Computed values

AlIn₂Sb₃ (Imm2, orthorhombic) by PET-MAD-S 1.6 (machine-learned potential) → average volume per atom 33.0 A^3/atom
Sn₆AuPdSb₂ (C2, monoclinic) by PET-MAD-S 1.6 (machine-learned potential) → average volume per atom 25.3 A^3/atom